DFT results

HfBa12Na15As16 (space group P1) by r2SCAN+rVV10 -> calculated bandgap 0.00 eV
TiMgN2 (space group R-3m) by GW (G0W0@r2SCAN) -> calculated bandgap 1.33 eV
Fe2NiO4 (space group P4122) by r2SCAN+U -> calculated bandgap 2.07 eV
Re4As6Se3 (space group R3m) by HSE06 hybrid DFT -> calculated bandgap 0.08 eV
CuSbSe (space group Pnma) by HSE06 hybrid DFT -> calculated bandgap 0.50 eV
Cu2HgSnSeS3 (space group Cm) by HSE06 hybrid DFT -> calculated bandgap 0.64 eV
AlInMgTe4 (space group I-4) by r2SCAN+rVV10 -> calculated bandgap 1.75 eV
KMgSb (space group P4/nmm) by HSE06 hybrid DFT -> calculated bandgap 1.87 eV
Ba2CdSe3 (space group Pnma) by DD-r2SCANH with spin-orbit coupling -> calculated bandgap 3.01 eV
SnTi6Sr3O16 (space group P1), no spin by HSE06 hybrid DFT -> calculated bandgap 2.69 eV
Sb2AsSe2 (space group C2/m) by HSE06 hybrid DFT -> calculated bandgap 0.36 eV
K2Te2O5 (space group C2/c) by HSE06 hybrid DFT -> calculated bandgap 3.59 eV
Al8Hf24N15 (space group P3m1), no spin by r2SCAN meta-GGA -> calculated bandgap 0.00 eV
CdSb4Se7 (space group P-3m1) by HSE06 hybrid DFT -> calculated bandgap 0.43 eV
orthorhombic Y2W3O12 (space group Pbcn) by DD-r2SCANH with spin-orbit coupling -> calculated bandgap 8.48 eV
Ba4LiSb3O12 (space group Im-3m) by HSE06 hybrid DFT -> calculated bandgap 3.53 eV
Ga7AlSe20 (space group Cm) by G0W0 with spin-orbit coupling -> calculated bandgap 1.89 eV
Chevrel phase LiMo6Se8 (space group R-3) by r2SCAN meta-GGA -> calculated bandgap 0.00 eV [experimental value: band gap = 0 eV (a metal, no gap)]
Zr2H3 (space group P42/mcm) by r2SCAN meta-GGA -> calculated bandgap 0.00 eV
BiSb3 (space group R-3m) by HSE06 with spin-orbit coupling -> calculated bandgap 0.00 eV
TaMnO4 (space group I41md) by HSE06 hybrid DFT -> calculated bandgap 3.17 eV
InAsTe2 (space group R-3m) by r2SCAN+rVV10 -> calculated bandgap 0.00 eV
SnAg2TeS2 (space group Cmc21) by HSE06+D3 -> calculated bandgap 1.23 eV
ZnSbO2Cl (space group P21/m) by DD-r2SCANH with spin-orbit coupling -> calculated bandgap 4.72 eV